First-principles data

Calculations on Ga_{Hf}–Al_{Zr} in HfZrO4 (HZO) [Pc, #7] (polar orthorhombic, layer-by-layer Hf/Zr ordering on (001), defect charge -2) with DFT-r2SCAN (remark: such values missed their lab check) yield an initial-state O 1s binding-energy shift from the perfect crystal (one atom 0.9 Å from the defect's centre) of -0.48 eV, an initial-state O 1s binding-energy shift from the perfect crystal (one atom 1.9 Å from the defect's centre) of -0.42 eV, an initial-state O 1s binding-energy shift from the perfect crystal (one atom 2.4 Å from the defect's centre) of -0.17 eV, an initial-state O 1s binding-energy shift from the perfect crystal (one atom 2.6 Å from the defect's centre) of -0.21 eV, an initial-state O 1s binding-energy shift from the perfect crystal (one atom 2.7 Å from the defect's centre) of -0.65 eV and an initial-state O 1s binding-energy shift from the perfect crystal (one atom 2.9 Å from the defect's centre, the lower in value of 2 sorts there) of -0.80 eV.
With DFT-r2SCAN, we obtain for S_{O}–Mg_{Hf} in m-hafnium oxide (defect charge -2, O site with CN = 3, host d(O–Hf) = 2.04–2.14 Å) (remark: such values missed their lab check) an initial-state O 1s binding-energy shift from the perfect crystal (one atom 3.7 Å from the defect's centre) of -0.49 eV, an initial-state O 1s binding-energy shift from the perfect crystal (one atom 3.9 Å from the defect's centre) of -0.34 eV, an initial-state O 1s binding-energy shift from the perfect crystal (one atom 4.0 Å from the defect's centre) of -0.40 eV and an initial-state O 1s binding-energy shift from the perfect crystal (one atom 4.9 Å from the defect's centre) of -0.54 eV.
With DFT-r2SCAN, we obtain for Cl_{O}–Al_{Zr} in monoclinic zirconia [P2_1/c, #14] (defect charge 0, O site with CN = 3, host d(O–Zr) = 2.05–2.16 Å) (remark: such values missed their lab check) an initial-state O 1s binding-energy shift from the perfect crystal (one atom 5.4 Å from the defect's centre) of 0.22 eV.
With DFT-r2SCAN, we obtain for Al on Ti's site next to Ga on Ti's site in rutile TiO2 [P42/mnm] (charge -2) (remark: such values missed their lab check) an initial-state O 1s binding-energy shift from the perfect crystal (mean over 2 atoms 1.3 Å from the defect's centre) of -0.35 eV, an initial-state O 1s binding-energy shift from the perfect crystal (mean over 2 atoms 2.4 Å from the defect's centre) of -0.12 eV, an initial-state O 1s binding-energy shift from the perfect crystal (mean over 2 atoms 2.5 Å from the defect's centre) of 0.00 eV, an initial-state O 1s binding-energy shift from the perfect crystal (mean over 2 atoms 3.2 Å from the defect's centre, the lower in value of 2 sorts there) of -0.24 eV and an initial-state O 1s binding-energy shift from the perfect crystal (mean over 2 atoms 3.2 Å from the defect's centre, the higher in value of 2 sorts there) of -0.14 eV.
With DFT-r2SCAN, we obtain for As_{Ge}–Al_{Ge} in rutile germanium dioxide [P4_2/mnm, #136] (charge state 0) (remark: such values missed their lab check) an initial-state O 1s binding-energy shift from the perfect crystal (mean over 2 atoms 1.2 Å from the defect's centre) of 0.03 eV, an initial-state O 1s binding-energy shift from the perfect crystal (mean over 2 atoms 2.4 Å from the defect's centre, the lower in value of 2 sorts there) of -0.49 eV, an initial-state O 1s binding-energy shift from the perfect crystal (mean over 2 atoms 2.4 Å from the defect's centre, the higher in value of 2 sorts there) of 0.42 eV, an initial-state O 1s binding-energy shift from the perfect crystal (mean over 2 atoms 3.1 Å from the defect's centre, the lower in value of 2 sorts there) of -0.66 eV, an initial-state O 1s binding-energy shift from the perfect crystal (mean over 2 atoms 3.1 Å from the defect's centre, the higher in value of 2 sorts there) of 0.52 eV and an initial-state O 1s binding-energy shift from the perfect crystal (mean over 2 atoms 3.6 Å from the defect's centre) of -0.01 eV.
Calculations on Ge_{Y}–Ge_{Y} in cubic yttrium oxide [Ia-3, #206] (defect charge 0, 6-fold Y site (Y–O 2.25–2.33 Å) and 6-fold Y site (Y–O 2.28 Å)) with DFT-r2SCAN (remark: such values missed their lab check) yield an initial-state O 1s binding-energy shift from the perfect crystal (one atom 1.6 Å from the defect's centre, the lower in value of 2 sorts there) of 0.13 eV, an initial-state O 1s binding-energy shift from the perfect crystal (one atom 1.6 Å from the defect's centre, the higher in value of 2 sorts there) of 0.49 eV, an initial-state O 1s binding-energy shift from the perfect crystal (one atom 2.5 Å from the defect's centre) of 1.06 eV, an initial-state O 1s binding-energy shift from the perfect crystal (one atom 2.7 Å from the defect's centre) of 1.10 eV, an initial-state O 1s binding-energy shift from the perfect crystal (one atom 3.0 Å from the defect's centre) of 0.27 eV and an initial-state O 1s binding-energy shift from the perfect crystal (one atom 3.2 Å from the defect's centre) of -0.68 eV.